According to HSE, C at the P position (C_{P}) in zinc-blende InP (in the q = -1 charge state) has a radial distance R of the 4 nearest In atoms from C of 2.24 Å and a radial force constant k_r between C and each of its 4 nearest In neighbours of 6.8 eV/Å².
According to PBEsol ΔSCF on r²SCAN+rVV10 geometries, an F atom (bonded to C; one of 2 alike) of intact adsorbed CHF3 on clean C54 TiSi₂(001) surface (adsorbed at an areal density of 0.64/nm²) (remark: not checked against measurements; the thin slab distorts; the surface is metastable, as it has a lower form) has a F 1s core-electron binding energy shift (ΔCEBE) relative to F bound to C in an isolated CHF₃ molecule once the adsorbate-free substrate's work function is added of -1.34 eV.
At the B3LYP-D4/C-PCM level, the first reaction intermediate formed when the HF₂⁻ ion cleaves the Nb-O bond of NbO(OH)₂-ONbO(OH)₂ (a model cluster for Nb₂O₅) in aqueous solution (3 further explicit waters, etchant at 1 mol/L, a path on which the metal first binds the new group; at this point: with the bond whole and a new group other than water on the metal) shows a niobium–oxygen separation along the bond to the leaving group of 1.911 Å, a new Nb–F bond length of 1.979 Å and an angle between the newly bound group and the leaving group at the reaction center of 149 °.
At the r²SCAN+rVV10 level, a wurtzite ZnO (0001) slab model (space group P63mc, 3 cation layers, no substrate) (2×2 supercell, 2 OH⁻ adsorbed on the positive surface and as many H⁺ on the negative surface per 36 Å² cell) (remark: the same calculation in HSE06 missed its lab check; sensitive to the arrangement of H; the k-mesh can miss a band edge) shows an ionisation energy from the bulk band edge (polarisation's positive face) of 4.15 eV and an ionisation energy from the bulk band edge (polarisation's negative face) of 4.99 eV.
According to r²SCAN+rVV10, the reaction H2O(g) → OH* + H* (dissociative adsorption; OH goes to the Si atom and H to the Ge atom) at neighbouring atoms of two dimers in one row (bare Si and bare Ge) on clean Si(001)-2×1 (2.36 nm² cell) has a transition-state interatomic distance of the O–Si bond made in the reaction of 1.79 Å, a transition-state interatomic distance of the H–Ge bond made in the reaction of 1.82 Å, a TS bond length of the O–H bond that is cleaved of 1.33 Å and a lower bound on ν_imag at the transition state of 1222 cm⁻¹.
According to r²SCAN+rVV10//rev-vdW-DF2, CH₃NC(CH₃)(O)NCH₃(a) → CH₃NC(CH₃)(O)NCH₂(a) + H(a) on the Co(0001) facet (remark: not checked against measurements) has an energy of reaction with all species adsorbed separately of -0.30 eV.
According to RPBE, the Si atom at the [11̄00]-axis symmetric tilt grain boundary on the (112̄1) plane of hcp Ru (one impurity atom per 0.84 nm²) (remark: only its sign in r2SCAN was checked against measurements) has a Rice-Wang change in cleavage work per impurity atom (negative when embrittling), impurity at its minimum-energy site on either cleaved surface of -1.06 eV.
According to r²SCAN-D4//ωB97X-D3(BJ), the CF₃CHO + H channel of gas-phase OCH₂CF₃ dissociation (parent molecule: 2,2,2-trifluoroethoxyl radical) (remark: not checked against measurements) has an energy required to break the bond at T = 0 K of 1.20 eV.